DFT results

[ωB97X-D3(BJ)] gaseous Zr(SiMe3)(OMe)3, name: trimethoxo(trimethylsilyl)zirconium: zirconium–silicon distance = 2.722 angstrom, center–ligand internuclear distance R(Zr–O) = 1.923 angstrom, O–Zr–O interatomic angle = 115 °, θ_min(O–Zr–Si) = 102 °, widest O–Zr–Si angle = 103 °